DFT results

With r²SCAN, we obtain for BiAl2S4 [P4/nnc] a calculated density of 3.75 g/cm3, an energy relative to competing phases of -44 meV atom⁻¹ and an E_coh per atom of 4.07 eV/atom.